compound	system	theory	remark	result
otherwise hydrogen-terminated Si(110) surface	band of the Si-H stretch of SiH bonded to Si (one mode per cell) at the reacting site after the step SiH2CH3* → SiH* + CH4(g) (at two bonded surface atoms (Si-SiH2CH3 and Si-H)), in-plane cell area of 1.3 nm²	r2SCAN+rVV10	the product may have lower forms	average length of the stretching bonds 1.523 Å; Cartesian interatomic force constant along the bond 14.2 eV/Å²
amorphous SiO2 surface with 4.1 OH groups per nm²	band of the O-H stretch of weakly hydrogen-bonded OH bonded to Si (one mode per cell) at the reacting site after the step O-H* + Si2Cl6 → O-Si(SiCl3)Cl2* + HCl (SiCl3 = trichlorosilyl), in-plane cell area of 1.5 nm²	PBEsol	one small patch, and a learned potential made the glass; the product may have lower forms	average length of the stretching bonds 0.981 Å